Calculated properties

one Pt atom on free-standing pristine monolayer 1T-PtSe2 by r²SCAN+rVV10 (remark: not checked against measurements) -> activation energy for penetration of the sheet from the site where it lands 1.65 eV
Li adatom on a free-standing 1H-MoS2 monolayer with a single top-side S vacancy, biaxially stretched by 4% by rev-vdW-DF2 on r²SCAN+rVV10 geometries (remark: not checked against measurements; assumes that the spin changes freely) -> penetration barrier from above, relative to the landing site 3.69 eV, energy barrier for penetration through the sheet from below, measured from the landing site 3.69 eV
one Sb atom on free-standing monolayer 1H-MoSe2 with a vacancy of one Mo and three of its Se neighbours (cut from the upper face) by rev-vdW-DF2 on r²SCAN+rVV10 geometries (remark: not checked against measurements; leaving the opening costs more) -> penetration barrier from above, relative to the landing site 0.96 eV, energy barrier for penetration through the sheet from below, measured from the landing site 0.85 eV
single Mo atom on suspended single-layer 1T-TiS2 with one V_S in the top face by rev-vdW-DF2 on r²SCAN+rVV10 geometries (remark: not checked against measurements; a trap on the path costs more to leave; assumes that the spin changes freely) -> penetration barrier from above, relative to the landing site 0.43 eV, energy barrier for penetration through the sheet from below, measured from the landing site 1.27 eV
one Ag atom on free-standing monolayer GaS with one S vacancy in the upper face by r²SCAN+rVV10 (remark: not checked against measurements) -> penetration barrier from above, relative to the landing site 2.27 eV, energy barrier for penetration through the sheet from below, measured from the landing site 1.20 eV
one W atom on free-standing graphene with a six-atom hole (one ring) whose 6 rim atoms are replaced by N by r²SCAN+rVV10 (remark: not checked against measurements; the atom falls into the opening, which then holds it; leaving the opening costs more) -> activation energy for penetration of the sheet from the site where it lands 0.00 eV
Cu adatom on freestanding perfect graphene, biaxially stretched by 6% by r²SCAN+rVV10 (remark: not checked against measurements) -> activation energy for penetration of the sheet from the site where it lands 4.32 eV
single W atom on unsupported 1H-phase MoS2 monolayer with one substitutional O at an upper-face S site by HSE06+rVV10 on r²SCAN+rVV10 geometries (remark: not checked against measurements; the atom pulls one of the sheet's from its place; a trap on the path costs more to leave; assumes that the spin changes freely) -> penetration barrier from above, relative to the landing site 1.33 eV, energy barrier for penetration through the sheet from below, measured from the landing site 2.98 eV
Ag adatom on freestanding 1H-MoS2 (monolayer, ε = 4% biaxial tension) with one S vacancy on each side, nearest to each other by r²SCAN+rVV10 (remark: not checked against measurements; assumes that the spin changes freely) -> activation energy for penetration of the sheet from the site where it lands 1.69 eV
one Re atom on free-standing monolayer 1H-TaS2 with one Ta vacancy by r²SCAN+rVV10 on rev-vdW-DF2 geometries (remark: not checked against measurements; the top is a crossing of two electronic states; a trap on the path costs more to leave; leaving the opening costs more; noisy, as this method makes the sheet falsely magnetic; this method shows no barrier at that structure) -> activation energy for penetration of the sheet from the site where it lands -0.10 eV
single Y adatom on a free-standing pristine 1H-MoS2 monolayer by rev-vdW-DF2 on r²SCAN+rVV10 geometries (remark: not checked against measurements) -> activation energy for penetration of the sheet from the site where it lands 4.42 eV
one Fe atom on free-standing monolayer 1H-MoS2 with O in place of one S of the upper face by rev-vdW-DF2 on r²SCAN+rVV10 geometries (remark: not checked against measurements) -> penetration barrier from above, relative to the landing site 2.54 eV, energy barrier for penetration through the sheet from below, measured from the landing site 2.74 eV